## an extra F atom in amorphous Ta4N5, in one cell, at the highest saddle of the easiest endless path, with nearby atoms Ta 2.00, Ta 2.15, N 2.16, N 2.21 Å away, without zero-point energy
PBEsol on rescaled r²SCAN geometries results
remark: not checked against measurements; for H in metallic glasses such barriers are mostly above the measured ones; a learned potential made the glass
per-atom permeation barrier relative to gaseous F$_{2}$: -1.03 eV
E$_{a}$,diff: 2.95 eV

## one additional F atom incorporated in an amorphous Ru$_{50}$Ta$_{50}$ matrix, in one cell, at the highest saddle of the easiest endless path, with nearby atoms Ta 2.09, Ta 2.18, Ta 2.18, Ru 2.20 Å away, without zero-point energy
PBEsol on rescaled r²SCAN geometries results
remark: not checked against measurements; for H in metallic glasses such barriers are mostly above the measured ones; a learned potential made the glass
per-atom permeation barrier relative to gaseous F$_{2}$: -0.03 eV
E$_{a}$,diff: 1.69 eV

## one additional H atom incorporated in an amorphous Ta$_{4}$N$_{5}$ matrix, single supercell, highest TS on the easiest percolation path, d(Ta) = 1.72, 1.80, 2.00 Å, w/o ZPE
r²SCAN results
remark: not checked against measurements; for H in metallic glasses such barriers are mostly above the measured ones; a learned potential made the glass
per-atom permeation barrier relative to gaseous H$_{2}$: 1.29 eV
E$_{a}$,diff: 1.61 eV

## an extra H atom in amorphous WSi2, in one cell, at the highest saddle of the easiest endless path, with nearby atoms Si 1.74, W 1.81, W 2.24 Å away, without zero-point energy
RPBE on rescaled r²SCAN geometries results
remark: not checked against measurements; for H in metallic glasses such barriers are mostly above the measured ones; a learned potential made the glass
per-atom permeation barrier relative to gaseous H$_{2}$: 1.17 eV
E$_{a}$,diff: 1.04 eV

## one additional N atom incorporated in an amorphous TaN matrix, single supercell, highest TS on the easiest percolation path, d(Ta) = 1.95, 2.06, 2.09 Å, w/o ZPE
RPBE on rescaled r²SCAN geometries results
remark: not checked against measurements; exchange with the host's own atoms wasn't searched, and may be easier; for H in metallic glasses such barriers are mostly above the measured ones; a learned potential made the glass
per-atom permeation barrier relative to gaseous N$_{2}$: 2.00 eV
E$_{a}$,diff: 3.15 eV

## one additional N atom incorporated in an amorphous TiSi matrix, in one cell, at the highest saddle of the easiest endless path, with nearby atoms Si 1.77, Ti 2.00, Ti 2.04, Ti 2.16, Ti 2.34 Å away, without zero-point energy
r²SCAN results
remark: not checked against measurements; for H in metallic glasses such barriers are mostly above the measured ones; a learned potential made the glass
per-atom permeation barrier relative to gaseous N$_{2}$: 0.04 eV
E$_{a}$,diff: 2.38 eV

## an extra H atom in amorphous Mo2C, in one cell, at the highest saddle of the easiest endless path, with nearby atoms Mo 1.74, Mo 1.77, Mo 1.77 Å away, without zero-point energy
r²SCAN results
remark: not checked against measurements; for H in metallic glasses such barriers are mostly above the measured ones; a learned potential made the glass
per-atom permeation barrier relative to gaseous H$_{2}$: 0.65 eV
E$_{a}$,diff: 0.82 eV

## one additional F atom incorporated in an amorphous TiSi matrix, in one cell, at the highest saddle of the easiest endless path, with nearby atoms Ti 2.10, Ti 2.12, Ti 2.19, Si 2.28 Å away, without zero-point energy
RPBE on rescaled r²SCAN geometries results
remark: not checked against measurements; for H in metallic glasses such barriers are mostly above the measured ones; a learned potential made the glass
per-atom permeation barrier relative to gaseous F$_{2}$: -0.75 eV

## an extra N atom in amorphous Ti37Al27C36, mean over cells, without zero-point energy
PBEsol on rescaled r²SCAN geometries results
remark: not checked against measurements; for H in metallic glasses such barriers are mostly above the measured ones; a learned potential made the glass
per-atom permeation barrier relative to gaseous N$_{2}$: -0.57 eV

## an extra H atom in amorphous TiN, in one cell, at the highest saddle of the easiest endless path, with nearby atoms N 1.40, Ti 1.78, Ti 2.26 Å away, without zero-point energy
PBEsol on rescaled r²SCAN geometries results
remark: not checked against measurements; for H in metallic glasses such barriers are mostly above the measured ones; a learned potential made the glass
per-atom permeation barrier relative to gaseous H$_{2}$: 0.96 eV
E$_{a}$,diff: 1.62 eV

## one additional B atom incorporated in an amorphous MoN matrix, in one cell, at the highest saddle of the easiest endless path, with nearby atoms N 1.43, N 1.45, Mo 2.09, Mo 2.31, Mo 2.40, Mo 2.45, Mo 2.61 Å away, without zero-point energy
PBEsol on rescaled r²SCAN geometries results
remark: not checked against measurements; the chain of hops may not join up in DFT; for H in metallic glasses such barriers are mostly above the measured ones; a learned potential made the glass
activation energy of permeation (per atom, from α-rhombohedral B): 1.85 eV
E$_{a}$,diff: 3.21 eV

## one additional F atom incorporated in an amorphous MoN matrix, in one cell, at the highest saddle of the easiest endless path, with nearby atoms Mo 2.07, Mo 2.13, N 2.26, N 2.30, N 2.35, Mo 2.40, Mo 2.56 Å away, without zero-point energy
r²SCAN results
remark: not checked against measurements; for H in metallic glasses such barriers are mostly above the measured ones; a learned potential made the glass
per-atom permeation barrier relative to gaseous F$_{2}$: -0.79 eV

## one additional F atom incorporated in an amorphous Ti$_{35}$Si$_{22}$N$_{43}$ matrix, in one cell, at the highest saddle of the easiest endless path, with nearby atoms Si 1.76, Ti 2.27, Ti 2.50, Ti 2.73 Å away, without zero-point energy
r²SCAN results
remark: not checked against measurements; for H in metallic glasses such barriers are mostly above the measured ones; a learned potential made the glass
per-atom permeation barrier relative to gaseous F$_{2}$: -1.53 eV
E$_{a}$,diff: 2.78 eV

## one additional O atom incorporated in an amorphous Ta$_{50}$N$_{32}$O$_{18}$ matrix, single supercell, highest TS on the easiest percolation path, d(Ta) = 1.99, 2.02, 2.08 Å, w/o ZPE
PBEsol on rescaled r²SCAN geometries results
remark: not checked against measurements; exchange with the host's own atoms wasn't searched, and may be easier; for H in metallic glasses such barriers are mostly above the measured ones; a learned potential made the glass
E$_{a}$,perm (per atom, vs. triplet O$_{2}$ gas): -1.39 eV
E$_{a}$,diff: 2.93 eV

## an extra C atom in amorphous Ta4N5, in one cell, at the highest saddle of the easiest endless path, with nearby atoms N 1.44, Ta 2.03, Ta 2.16, Ta 2.26, Ta 2.44 Å away, without zero-point energy
RPBE on rescaled r²SCAN geometries results
remark: not checked against measurements; for H in metallic glasses such barriers are mostly above the measured ones; a learned potential made the glass
activation energy of permeation (per atom, from diamond): 2.94 eV

## an extra F atom in amorphous TiN, mean over cells, without zero-point energy
r²SCAN results
remark: not checked against measurements; a cell of the glass isn't fully settled; for H in metallic glasses such barriers are mostly above the measured ones; a learned potential made the glass
per-atom permeation barrier relative to gaseous F$_{2}$: -1.68 eV

## one additional O atom incorporated in an amorphous Ta$_{50}$C$_{25}$N$_{25}$ matrix, single supercell, highest TS on the easiest percolation path, d(Ta) = 1.94, 2.16, 2.17 Å, w/o ZPE
r²SCAN results
remark: not checked against measurements; for H in metallic glasses such barriers are mostly above the measured ones; a learned potential made the glass
E$_{a}$,perm (per atom, vs. triplet O$_{2}$ gas): -1.67 eV

## one additional H atom incorporated in an amorphous Ti$_{42}$Si$_{8}$N$_{50}$ matrix, in one cell, at the highest saddle of the easiest endless path, with nearby atoms N 1.51, Ti 1.88, Si 1.94 Å away, without zero-point energy
r²SCAN results
remark: not checked against measurements; for H in metallic glasses such barriers are mostly above the measured ones; a learned potential made the glass
per-atom permeation barrier relative to gaseous H$_{2}$: 0.95 eV

## one additional O atom incorporated in an amorphous W$_{4}$N matrix, single supercell, highest TS on the easiest percolation path, d(W) = 1.91, 1.99, 2.04 Å, w/o ZPE
PBEsol on rescaled r²SCAN geometries results
remark: not checked against measurements; for H in metallic glasses such barriers are mostly above the measured ones; a learned potential made the glass
E$_{a}$,perm (per atom, vs. triplet O$_{2}$ gas): -0.53 eV
E$_{a}$,diff: 2.40 eV

## an extra O atom in amorphous Ta4N, in one cell, at the highest saddle of the easiest endless path, with nearby atoms Ta 2.02, Ta 2.06, Ta 2.17, N 2.32, Ta 2.40 Å away, without zero-point energy
PBEsol on rescaled r²SCAN geometries results
remark: not checked against measurements; for H in metallic glasses such barriers are mostly above the measured ones; a learned potential made the glass
E$_{a}$,perm (per atom, vs. triplet O$_{2}$ gas): -2.37 eV
E$_{a}$,diff: 1.92 eV

## one additional H atom incorporated in an amorphous MoN matrix, mean over sampled cells, zero-point vibrations neglected
r²SCAN results
remark: not checked against measurements; an unconverged hop may be higher; for H in metallic glasses such barriers are mostly above the measured ones; a learned potential made the glass
per-atom permeation barrier relative to gaseous H$_{2}$: 1.05 eV
E$_{a}$,diff: 1.38 eV

## one additional H atom incorporated in an amorphous WN matrix, in one cell, at the highest saddle of the easiest endless path, with nearby atoms N 1.42, W 1.83, W 2.03 Å away, without zero-point energy
PBEsol on rescaled r²SCAN geometries results
remark: not checked against measurements; for H in metallic glasses such barriers are mostly above the measured ones; a learned potential made the glass
per-atom permeation barrier relative to gaseous H$_{2}$: 0.61 eV
E$_{a}$,diff: 1.06 eV

## one additional C atom incorporated in an amorphous TiSi matrix, in one cell, at the highest saddle of the easiest endless path, with nearby atoms Si 1.87, Si 1.93, Ti 2.01, Ti 2.05, Ti 2.39 Å away, without zero-point energy
RPBE on rescaled r²SCAN geometries results
remark: not checked against measurements; for H in metallic glasses such barriers are mostly above the measured ones; a learned potential made the glass
activation energy of permeation (per atom, from diamond): 1.30 eV
E$_{a}$,diff: 2.12 eV

## an extra Cl atom in amorphous Ru50Ta50, in one cell, at the highest saddle of the easiest endless path, with nearby atoms Ru 2.24, Ta 2.32, Ta 2.36, Ta 2.37, Ru 2.68, Ta 2.92 Å away, without zero-point energy
RPBE on rescaled r²SCAN geometries results
remark: not checked against measurements; an unconverged hop may be higher; for H in metallic glasses such barriers are mostly above the measured ones; a learned potential made the glass
per-atom permeation barrier relative to gaseous Cl$_{2}$: 3.12 eV

## an extra C atom in amorphous Ru50Ta50, mean over cells, without zero-point energy
PBEsol on rescaled r²SCAN geometries results
remark: not checked against measurements; for H in metallic glasses such barriers are mostly above the measured ones; a learned potential made the glass
activation energy of permeation (per atom, from diamond): 1.02 eV
E$_{a}$,diff: 1.95 eV

## one additional O atom incorporated in an amorphous TiSi matrix, in one cell, at the highest saddle of the easiest endless path, with nearby atoms Si 1.69, Ti 2.00, Ti 2.06 Å away, without zero-point energy
PBEsol on rescaled r²SCAN geometries results
remark: not checked against measurements; for H in metallic glasses such barriers are mostly above the measured ones; a learned potential made the glass
E$_{a}$,perm (per atom, vs. triplet O$_{2}$ gas): -2.01 eV

## an extra N atom in amorphous WSi2, in one cell, at the highest saddle of the easiest endless path, with nearby atoms Si 1.75, Si 1.77, W 1.98 Å away, without zero-point energy
r²SCAN results
remark: not checked against measurements; for H in metallic glasses such barriers are mostly above the measured ones; a learned potential made the glass
per-atom permeation barrier relative to gaseous N$_{2}$: 1.53 eV
E$_{a}$,diff: 2.45 eV

## one additional N atom incorporated in an amorphous Ru$_{50}$Ta$_{50}$ matrix, in one cell, at the highest saddle of the easiest endless path, with nearby atoms Ta 2.01, Ru 2.02, Ta 2.03, Ta 2.31 Å away, without zero-point energy
PBEsol on rescaled r²SCAN geometries results
remark: not checked against measurements; for H in metallic glasses such barriers are mostly above the measured ones; a learned potential made the glass
per-atom permeation barrier relative to gaseous N$_{2}$: -0.30 eV
E$_{a}$,diff: 1.87 eV

## one additional O atom incorporated in an amorphous Ta$_{2}$N matrix, single supercell, highest TS on the easiest percolation path, d(Ta) = 1.98, 1.99, 2.20 Å, w/o ZPE
PBEsol on rescaled r²SCAN geometries results
remark: not checked against measurements; for H in metallic glasses such barriers are mostly above the measured ones; a learned potential made the glass
E$_{a}$,perm (per atom, vs. triplet O$_{2}$ gas): -2.25 eV

## one additional F atom incorporated in an amorphous Ti$_{37}$Al$_{27}$C$_{36}$ matrix, single supercell, highest TS on the easiest percolation path, d(Al) = 1.80, 1.81, 2.67 Å, w/o ZPE
PBEsol on rescaled r²SCAN geometries results
remark: not checked against measurements; for H in metallic glasses such barriers are mostly above the measured ones; a learned potential made the glass
per-atom permeation barrier relative to gaseous F$_{2}$: -2.12 eV
E$_{a}$,diff: 1.79 eV

## one additional Cl atom incorporated in an amorphous Ti$_{35}$Si$_{22}$N$_{43}$ matrix, in one cell, at the highest saddle of the easiest endless path, with nearby atoms Si 2.52, Ti 2.54, N 2.60, Si 2.61, Ti 2.61, Ti 2.62, N 2.64, N 2.81, N 2.87, Ti 3.02 Å away, without zero-point energy
RPBE on rescaled r²SCAN geometries results
remark: not checked against measurements; the chain of hops may not join up in DFT; for H in metallic glasses such barriers are mostly above the measured ones; a learned potential made the glass
per-atom permeation barrier relative to gaseous Cl$_{2}$: 2.19 eV

## one additional H atom incorporated in an amorphous Ti$_{35}$Si$_{22}$N$_{43}$ matrix, in one cell, at the highest saddle of the easiest endless path, with nearby atoms N 1.41, Ti 1.82, Ti 2.19 Å away, without zero-point energy
RPBE on rescaled r²SCAN geometries results
remark: not checked against measurements; for H in metallic glasses such barriers are mostly above the measured ones; a learned potential made the glass
per-atom permeation barrier relative to gaseous H$_{2}$: 1.17 eV
E$_{a}$,diff: 1.51 eV